DFT results

RPBE run on hcp-Ru STGB (101̄3)[12̄10] with P solute, Γ = 1/0.67 atoms/nm² (remark: the same calculation in r2SCAN missed its lab check) finished: minimum segregation energy over all sites, relative to a substitutional site in bulk Ru (negative if bound) = -1.03 eV